| Compound | Symmetry | Method | Remark | Energy relative to the composition-weighted average of TaPd and VPd in their P4/nmm forms [meV atom⁻¹] |
|---|---|---|---|---|
| TaVPd2 | P4mm | rMS-RPBEl | doubtful: it includes the strain energy of another functional's geometry | 1.484 |